ordered Hf0.5Zr0.5O2 (#141) by GGA-PBE → formation energy -3.40 eV/atom
Ga4Sb3Bi (#215) by PET-OMAD-S (machine-learned potential) → formation energy -0.07 eV/atom
InAu2 (#194) by GGA-PBEsol → formation energy -0.13 eV/atom
Li4Ti2SiGeO10 (P-4m2) by MACE-MPA-0 (machine-learned potential) → formation energy -2.67 eV/atom
ZrCo2Si6 (#164) by GGA-PBE → formation energy -0.46 eV/atom
PdPt3 (Fm-3m) by GGA-PBE (remark: doubtful: it includes the strain energy of another functional's geometry) → formation energy 0.09 eV/atom
ordered Sn0.75Ge0.25O2 (#25) by revTPSS (remark: doubtful: it includes the strain energy of another functional's geometry) → formation energy -1.74 eV/atom
ReTe2 (#164) by GGA-PBE (remark: doubtful: it includes the strain energy of another functional's geometry) → formation energy 0.38 eV/atom
ZnHgCd2Te4 (#156), P3m1 order with 10% unlike pairs by SevenNet-l3i5 (machine-learned potential) → formation energy -0.38 eV/atom
Pb4S2SeTe (I-4m2) by MACE-MPA-0 (machine-learned potential) → formation energy -0.49 eV/atom
Al4P3N (#215) by LDA → formation energy -0.74 eV/atom
Zr2SnCGe2 (#119) by r²SCAN (remark: doubtful: it includes the strain energy of another functional's geometry) → formation energy -0.06 eV/atom
SnGe2SiO8 (#47) by GGA-PBEsol (remark: doubtful: it includes the strain energy of another functional's geometry) → formation energy -1.91 eV/atom
Ni9PtRu2 (#123) by GGA-PBEsol (remark: doubtful: it includes the strain energy of another functional's geometry) → formation energy 0.10 eV/atom
WPBr (P-6m2) by PBE+D3(BJ) → formation energy 0.11 eV/atom
Ni4MnGe3 (I4/mmm) by GGA-PBEsol (remark: doubtful: it includes the strain energy of another functional's geometry) → formation energy -0.06 eV/atom
GaAlNAs (#156) by GGA-PBEsol → formation energy -0.31 eV/atom
ordered PbS0.5Se0.5 (#166) by GGA-PBE (remark: doubtful: it includes the strain energy of another functional's geometry) → formation energy -0.55 eV/atom
InAgS2 (#160) by GGA-PBEsol → formation energy -0.37 eV/atom
Ni3RuSi8 (#65) by r²SCAN → formation energy -0.37 eV/atom
TiVO4 (Pmn21) by revTPSS (remark: doubtful: it includes the strain energy of another functional's geometry) → formation energy -2.63 eV/atom
VTaLi2O6 (#146) by PW91 (remark: doubtful: it includes the strain energy of another functional's geometry) → formation energy -2.50 eV/atom
InGaCu2O4 (#164) by LDA (remark: doubtful: it includes the strain energy of another functional's geometry) → formation energy -1.36 eV/atom
V2OSeI2 (#99) by GGA-PBE → formation energy -0.93 eV/atom
GaAlSc2P4 (#156) by GGA-PBE (remark: doubtful: it includes the strain energy of another functional's geometry) → formation energy -0.69 eV/atom
Al4Ni2CoRu (#166) by GGA-PBE → formation energy -0.64 eV/atom
TiV2NbO8 (Cmm2) by LDA (remark: doubtful: it includes the strain energy of another functional's geometry) → formation energy -3.00 eV/atom
CrWO6 (#25) by GGA-PBEsol → formation energy -1.80 eV/atom
Sn2Sc (#141) by GGA-PBE → formation energy -0.47 eV/atom
ordered Ta2.5Nb2.5Si3 (#82) by LDA (remark: doubtful: it includes the strain energy of another functional's geometry) → formation energy -0.67 eV/atom
ordered Sn0.75Ge0.25O (#8) by rev-vdW-DF2 → formation energy -1.29 eV/atom
TiTaHfO6 (#44) by SevenNet-0 (machine-learned potential) → formation energy -2.98 eV/atom